First-principles data

With r2SCAN+rVV10, we obtain for a film of orthorhombic perovskite YScO3(110) on orthorhombic AlGaN2(100) [wurtzite (11-20)] a work of separation per unit area of 2.66 J/m^2, a shortest interfacial contact distance of 1.77 Å and an interface dipole potential step ΔV of -1.96 eV.
Calculations on a film of chalcopyrite-type ZnSnSb2(100) on chalcopyrite AgInTe2(001), fit 2 with r2SCAN+rVV10 with dielectric-dependent hybrid r2SCAN band edges (remark: not checked against measurements) yield a valence band offset Ev(ZnSnSb2) − Ev(AgInTe2) of 0.32 eV and a conduction band offset Ec(ZnSnSb2) − Ec(AgInTe2) of -0.28 eV.
With r2SCAN+rVV10, we obtain for a film of orthorhombic Ni2Si(101) on CsCl-type TiTc(111) a work of separation per unit area of 4.57 J/m^2, a shortest interfacial contact distance of 2.35 Å and a work function of Ni2Si minus that of TiTc of 0.29 eV.
With r2SCAN with HSE06 band edges, we obtain for the Er3Si5/Si(110) interface, with P segregated at the interface (remark: this method failed its lab check; 4f levels left out) a Schottky barrier Φn of 0.37 eV and a Schottky barrier Φp of 0.74 eV.
With r2SCAN+rVV10, we obtain for Fd-3m YIr2(111) on P63/mmc Re(0001) a work of separation per unit area of 4.15 J/m^2, a shortest interfacial contact distance of 2.62 Å and a work function of YIr2 minus that of Re of -1.27 eV.
With HSE06 with spin–orbit coupling, we obtain for the interface of InP with In0.5Al0.125Ga0.375As, strained to InP (110) a conduction band offset Ec(In0.5Al0.125Ga0.375As) − Ec(InP) of -0.183 eV, a valence band offset Ev(InP) − Ev(In0.5Al0.125Ga0.375As) of -0.383 eV, a theoretical band gap of InP of 1.384 eV and a theoretical band gap of In0.5Al0.125Ga0.375As of 0.819 eV.
With HSE06 with spin–orbit coupling, we obtain for the interface of Cd0.125Mg0.875S with MgS, strained to GaAs (110) a conduction band offset Ec(MgS) − Ec(Cd0.125Mg0.875S) of 0.277 eV, a valence band offset Ev(Cd0.125Mg0.875S) − Ev(MgS) of 0.200 eV, a theoretical band gap of Cd0.125Mg0.875S of 4.055 eV and a theoretical band gap of MgS of 4.532 eV.
With r2SCAN+rVV10 with HSE06 band edges, we obtain for the tetragonal MoO2(101)/antifluorite Na2Te(110) interface (remark: this method failed a lab check: a barrier's change between two metals on one substrate) a Schottky barrier Φn of 0.82 eV and a Schottky barrier Φp of 1.90 eV.
With r2SCAN+rVV10, we obtain for PtSSe/HfSe2 bilayer an adhesion energy of 14.35 meV/Å², an interface spacing of 3.461 Å and a potential step due to the interface dipole of -0.033 eV.
With r2SCAN, we obtain for crystalline Zr3Mo on amorphous HfSiO4 with 2 O/nm² between them (remark: a learned potential made the glass; this method failed its lab check) an EWF of 3.839 eV.
Calculations on P2/c ScNbO4(110) on Fm-3m ZrO2(110) with r2SCAN+rVV10 yield a work of separation per unit area of 2.97 J/m^2, a shortest interfacial contact distance of 2.01 Å and an interface dipole potential step ΔV of 1.06 eV.
Calculations on a film of orthorhombic Ni2Si(001) on wolframite-type ZnWO4(110) with r2SCAN+rVV10 yield a shortest interfacial contact distance of 1.75 Å and an interface dipole potential step ΔV of -1.03 eV.